free-standing (100) slab of polar orthorhombic (Pca21) HfO2 with 6 cation layers, polar axis: c, surface substitution: O by NH, 1 per face, cell area: 25 Å²
functional: LDA on r2SCAN+rVV10 geometries
remark: not checked against measurements; sensitive to the arrangement of H
vacuum-level difference ΔE_vac between the two sides (absolute value): 0.00 eV

free-standing (100) slab of monoclinic (P21/c) ZrO2 with 6 cation layers, HF adsorbed on both faces, 2 per 28 Å² on each
functional: r2SCAN+rVV10
remark: not checked against measurements; sensitive to the arrangement of H
vacuum-level difference ΔE_vac between the two sides (absolute value): 0.00 eV
change in ionization potential relative to the bare film (from the bulk VBM, averaged over both surfaces): 0.15 eV